First-principles data

crystal  case  method  remark  result
ScCp3 adsorbed on Al/Sc-terminated Al3Sc(111) precovered with 15.3 Al per nm²  2.03 nm² cell  rev-vdW-DF2  the surface itself rearranges  shortest bond from adsorbate C to surface Al 2.23 Å; longest Sc-C bond length within the adsorbate 2.50 Å; longest C-C bond length within the adsorbate 1.45 Å
CH₂C(C)CH adsorbed on Al/Cu-terminated η2-CuAl (001) (b < c < a axis convention)  -  rev-vdW-DF2  -  shortest bond from adsorbate C to surface Al 1.92 Å; shortest bond from adsorbate C to surface Cu 1.96 Å; longest C-C bond length within the adsorbate 1.47 Å; longest C-H bond length within the adsorbate 1.10 Å
CN at Al-terminated ZrAl₃(110) (D0₂₃ phase)  -  rev-vdW-DF2  -  shortest bond from adsorbate C to surface Al 2.00 Å; shortest bond from adsorbate N to surface Al 2.03 Å; C-N bond length within the adsorbate 1.19 Å
CH₃C(CH₃)NCCH₃ adsorbed on the (100) facet of NiAl with Al as the terminating layer  -  rev-vdW-DF2  -  shortest bond from adsorbate C to surface Al 2.03 Å; shortest bond from adsorbate N to surface Al 1.94 Å; C-C bond length within the adsorbate 1.52 Å; longest C-N bond length within the adsorbate 1.47 Å
Si(CH₃)(CHCH₂) adsorbed on Al/Cu-terminated θ-CuAl₂(101)  -  rev-vdW-DF2  the surface itself rearranges  shortest bond from adsorbate C to surface Al 2.01 Å; shortest bond from adsorbate C to surface Cu 2.35 Å; shortest bond from adsorbate Si to surface Cu 2.31 Å; shortest bond from adsorbate Si to surface Al 2.52 Å; C-C bond length within the adsorbate 1.54 Å; C-Si bond length within the adsorbate 1.89 Å
CH₃ adsorbed on the Al/Rh-terminated (110) surface of RhAl precovered with Al at 15.8 nm⁻²  supercell area of 1.01 nm²  rev-vdW-DF2  the surface itself rearranges  shortest bond from adsorbate C to surface Al 1.98 Å; C-H bond length within the adsorbate 1.10 Å
CoCp2 adsorbed on amorphous Al2O3 with 7.2 F per nm²  molecularly adsorbed at 0.90 per nm²  r²SCAN+rVV10  one small patch, and a learned potential made the glass; the surface is metastable, as it has a lower form  shortest bond from adsorbate C to surface Al 2.21 Å; largest change in Co-C bond length on adsorption 0.122 Å; largest change in C-C bond length on adsorption 0.052 Å